DFT results

substitutional Si on the C site near the SiO2/4H-SiC(1-100) interface, in 4H-SiC, 1.9 Å from interface 1, site coordinated by 4 Si | r²SCAN (remark: one site in one model; the same calculation in HSE06 missed its lab check) | position of the +1/0 charge transition level relative to the valence-band maximum of 4H-SiC 0.00 eV